CaNb2O4 (Pbcm, #57) by r2SCAN+SOC -> valence-band spin-splitting energy 0.00 meV, coefficient α of the SOC-induced valence-band spin splitting 0.00 eV Å, conduction-electron spin splitting 0.00 meV, spin-splitting parameter α of the conduction band 0.00 eV Å